Calculated properties

compound & symmetry & method & calculated band gap [eV] \\
\hline
Sr5Cu6O8 & Im-3m & HSE06 & 3.08 \\